Calculated properties

crystal, symmetry, system, theory, remark, valence band maximum below the vacuum level [eV]
BaSiF6(11-20) surface, "R-3m, No. 166", 7.2 Å thick film, HSEsol+SOC, -, 10.45
Zn2STe, R3m, "(11-20) surface, 4.0 Å film", DFT-r2SCAN, -, 5.99
LaCoC2, Cc, "(010) surface, 13.5 Å film", HLE17, -, 3.45
Cs2PoAt6(111) surface, "Fm-3m, No. 225", 6.9 Å thick film, DFT-HSE06, -, 6.05
double perovskite NaBa2O6I(110) surface, -, 8.8 Å thick film, DFT-PBEsol, -, 5.69
HfSn2Se6, -, freestanding sheet, DFT-PBEsol, -, 6.05
Cs2TeCl4I2(101) surface, "I4/mmm, No. 139", 6.3 Å thick film, r2SCAN+D3(BJ)-ATM, -, 6.00
AgCuAl2Te4(100) surface, "I-42m, No. 121", 15.2 Å thick film, DFT-r2SCAN, -, 5.28
BaNb2O6(110) surface, "C2/m, No. 12", 10.8 Å thick film, DFT-PBEsol, -, 6.69
RbAgH2Br4(010) surface, "I222, No. 23", 8.1 Å thick film, DFT-HSE06, -, 7.04
ilmenite-type ZnTiO3, R-3, "(10-11) surface, 8.4 Å film", DFT-PBEsol, -, 6.71
PdGeSe4, "P2/m, No. 10", "freestanding sheet, 2-layer slab", r2SCAN+D3(BJ), -, 5.78
RaAg2SiSe4(001) surface, "I222, No. 23", 12.5 Å thick film, DFT-r2SCAN, -, 4.89
SrZnAsF, -, "(100) film, about 8 Å thick, with Sb for the outermost As", DFT-r2SCAN, -, 3.35
Sb2AsS2, "C2/m, No. 12", "freestanding sheet, number of layers: 1", r2SCAN+D3(BJ)+SOC, -, 4.60
Ag2GeSbS4(110) surface, "Pmn21, No. 31", 10.3 Å thick film, DFT (LDA), -, 5.15
InGa4PAs4(11-20) surface, "R3m, No. 160", 4.0 Å thick film, DFT-r2SCAN, -, 5.53
Bi2S2Se(010) surface, "Immm, No. 71", 11.1 Å thick film, LAK, -, 5.35
Re2SSe2Te, "P-1, No. 2", "freestanding sheet, number of layers: 1", rev-vdW-DF2, -, 5.11
CsTiSeS2(100) surface, "P-1, No. 2", 5.4 Å thick film, AM05, -, 4.59
Pb6STe5(10-10) surface, "P-3m1, No. 164", 7.8 Å thick film, DFT-HSE06, -, 5.03
Ti2Fe3Sb2, R3m, "(11-20) surface, 8.3 Å film", r2SCAN+rVV10, -, 4.17
RhBr3, "C2/m, No. 12", "freestanding sheet, number of layers: 1", r2SCAN+D3(BJ), -, 6.44
SnSi8C(010) surface, "Cm, No. 8", 3.7 Å thick film, DFT (LDA), -, 5.22
CaZnO2(10-10) surface, "P3121, No. 152", 11.0 Å thick film, HISS, -, 6.25
SiSn, P63mc, "(11-20) surface, 4.2 Å film, hydrogen-capped", r2SCAN+rVV10, -, 5.60
MgSnSi2O6, -, "neutral O vacancy (next to 1 Mg and 2 Si) in a sheet, 30-atom cell", DFT-PBEsol, doubtful, 3.48
CsSrBiBr6, P312, "(11-20) surface, 3.8 Å film", DFT-PBEsol, -, 6.31
Bi5SbSe3Te6, -, "neutral Se-on-Te antisite (Se_Te) (site 4 of 6) in a sheet, cell size N_atoms = 30", DFT-PBEsol, doubtful, 5.44
Ta2W2O11, "R-3m, No. 166", "freestanding sheet, number of layers: 1", r2SCAN+D3(BJ), -, 9.27
CdHgO2, R-3m, "(11-20) surface, 7.0 Å film", TPSS, -, 5.41
In2AlAs2Sb(010) surface, "Cm, No. 8", 6.5 Å thick film, DFT-PBEsol, -, 4.91